First-principles data

WSSe (C2/m, No. 12), two-dimensional crystal, 2 layers; PBE+D3(BJ); avg. NN distance r_NN 2.450 Å; vertical distance between the top and bottom atoms 9.701 Å; mean interlayer d-spacing 6.293 Å
NbTiS4 (P-6m2, No. 187), neutral Nb on the Ti site (Nb_Ti), 24-atom cell; DFT (LDA) (remark: doubtful: the cells may differ in a second way, such as a distortion that only some of them made, so their differences needn't come from the stated change); density of states N(E) averaged over approximately E_F ± 0.4 eV 0.642 states/eV per atom